Compound; Space group; System; Method; Remark; Result
θ-Al2O3; -; Ga–vacancy defect pair (Ga_Al–V_O), charge -1, spin 1/2, on the Al site with 4 O at a mean 1.77 Å and the O site with 3 Al at a mean 1.79 Å, about C1 symmetry, nucleus: O with 3 Al at 1.75 to 1.86 Å, 3.37 Å from the atom with the most spin; r2SCAN on HSE06 geometries; -; "quadrupole coupling eQVzz/h of ¹⁷O 3.97 MHz; net spin on the atom (in its Voronoi cell) 0.024 electrons"
monoclinic ZrO2; -; Os at the Zr position, charge -3, spin 1/2, about C1 symmetry, nucleus: O with 1 Os at 2.01 Å and 3 Zr at 2.09 to 2.24 Å, 2.01 Å from the atom with the most spin; PBEsol on HSE06 geometries; "this charge is never the stable one; the sign means little, as η is near 1"; quadrupole coupling eQVzz/h of ¹⁷O 1.86 MHz
monoclinic HfO2; P21/c; Ti on Hf's site next to Y on Hf's site, charge 0, spin 1/2, about C1 symmetry, nucleus: O with 3 Hf at 2.05 to 2.13 Å, 2.72 Å from the atom with the most spin; r2SCAN on HSE06 geometries; a lower, rearranged state exists; "quadrupole coupling eQVzz/h of ¹⁷O 0.62 MHz; net spin on the atom (in its Voronoi cell) 0.031 electrons"